{"formula": "Al₃BAs₄", "sg": "Pmm2", "xc": "DFT-LDA", "calculated bandgap energy [eV]": 0.70}
{"formula": "NaYRuH₆", "sg": "F-43m", "xc": "DFT-LDA", "calculated bandgap energy [eV]": 2.48}
{"formula": "Ag2Ga2STe3", "sg": "C2", "case": "at 1.5 GPa", "xc": "AM05", "calculated bandgap energy [eV]": 0.50}
{"formula": "MnHgCl₂", "sg": "C2/m", "case": "+0.8% biaxial strain in the (010) plane", "xc": "SOGGA11-X", "calculated bandgap energy [eV]": 3.51}
{"formula": "Fr₄ZnP₂", "sg": "R-3m", "xc": "HSE06 hybrid DFT", "calculated bandgap energy [eV]": 0.89}
{"formula": "LiMgH3", "sg": "R3c", "case": "+0.75% shear strain between [11-20] and [1-100]", "xc": "HSE06 hybrid DFT", "calculated bandgap energy [eV]": 5.13}
{"formula": "Cr₂Ta₂C₃", "sg": "C2/m", "case": "+3% biaxial strain in the (010) plane, other dimensions held", "xc": "r2SCAN meta-GGA", "calculated bandgap energy [eV]": 0.00}
{"formula": "Cs2CaGeCl6", "sg": "Fm-3m", "xc": "vdW-DF3-opt2", "calculated bandgap energy [eV]": 3.76}
{"formula": "MnCdZnO₃", "sg": "P-3m1", "xc": "DFT-LDA", "remark": "not the ground state", "calculated bandgap energy [eV]": 0.00}
{"formula": "CaAu₂O₄", "sg": "I4₁/a", "xc": "HSE06 hybrid DFT", "calculated bandgap energy [eV]": 3.33}
{"formula": "L10 CoPt", "xc": "HSE12s", "calculated bandgap energy [eV]": 0.00, "experiment": "CoPt (phase not stated): band gap = 0 eV (metallic, no gap)"}
{"formula": "Hf₄SbC₂As", "sg": "P-6m2", "xc": "r2SCAN meta-GGA", "calculated bandgap energy [eV]": 0.00}